* Ru [P63/mmc], [2-1-10] compression with full transverse and shear relaxation: RPBE (remark: past the first instability in r2SCAN) σ_true (compression positive) at compressive strain ε = 14% 104.7 GPa, σ_true (compression positive) at compressive strain ε = 15.3% 110.7 GPa, σ_true (compression positive) at compressive strain ε = 16% 109.7 GPa, σ_true (compression positive) at compressive strain ε = 16.5% 106.0 GPa, σ_true (compression positive) at compressive strain ε = 17% 101.6 GPa, σ_true (compression positive) at compressive strain ε = 18% 101.9 GPa
* InP [F-43m], in compression along [100], other stresses relaxed: RPBE σ_true (compression positive) at compressive strain ε = 0.8% 0.43 GPa, σ_true (compression positive) at compressive strain ε = 2% 1.06 GPa, σ_true (compression positive) at compressive strain ε = 4% 2.02 GPa, σ_true (compression positive) at compressive strain ε = 6% 2.85 GPa, σ_true (compression positive) at compressive strain ε = 8% 3.62 GPa, σ_true (compression positive) at compressive strain ε = 10% 4.27 GPa
* TiN [Fm-3m], [111] compression with full transverse and shear relaxation: r2SCAN σ_true (compression positive) at compressive strain ε = 0.8% 3.66 GPa, σ_true (compression positive) at compressive strain ε = 2% 9.19 GPa, σ_true (compression positive) at compressive strain ε = 4% 18.3 GPa, σ_true (compression positive) at compressive strain ε = 6% 27.2 GPa, σ_true (compression positive) at compressive strain ε = 8% 36.3 GPa, σ_true (compression positive) at compressive strain ε = 10% 45.8 GPa
* CoSi2 [Fm-3m], C1 fluorite lattice, compression ∥ [100], all other σ_ij = 0: RPBE σ_true (compression positive) at compressive strain ε = 0.8% 0.96 GPa, σ_true (compression positive) at compressive strain ε = 2% 2.58 GPa, σ_true (compression positive) at compressive strain ε = 4% 5.76 GPa, σ_true (compression positive) at compressive strain ε = 6% 9.74 GPa, σ_true (compression positive) at compressive strain ε = 8% 14.7 GPa, σ_true (compression positive) at compressive strain ε = 10% 20.7 GPa
* TaN [P-6m2], WC-type structure, in compression along [0001], other stresses relaxed: r2SCAN σ_true (compression positive) at compressive strain ε = 12% 133.2 GPa, σ_true (compression positive) at compressive strain ε = 14% 163.4 GPa, σ_true (compression positive) at compressive strain ε = 16% 196.2 GPa, σ_true (compression positive) at compressive strain ε = 18% 231.3 GPa, σ_true (compression positive) at compressive strain ε = 20% 269.8 GPa
* AlN [P63mc], wurtzite, uniaxial compression along [2-1-10], all other stress components relaxed: r2SCAN σ_true (compression positive) at compressive strain ε = 0.8% 2.88 GPa, σ_true (compression positive) at compressive strain ε = 2% 7.36 GPa, σ_true (compression positive) at compressive strain ε = 4% 15.6 GPa, σ_true (compression positive) at compressive strain ε = 6% 24.6 GPa, σ_true (compression positive) at compressive strain ε = 8% 34.8 GPa, σ_true (compression positive) at compressive strain ε = 10% 46.0 GPa
* Si3N4 [P63/m], β-Si3N4-type structure, in compression along [2-1-10], other stresses relaxed: RPBE (remark: the structure may change to another form before the highest stress) σ_true (compression positive) at compressive strain ε = 20% 43.1 GPa, σ_true (compression positive) at compressive strain ε = 22% 45.6 GPa, σ_true (compression positive) at compressive strain ε = 24% 47.8 GPa, σ_true (compression positive) at compressive strain ε = 26% 49.5 GPa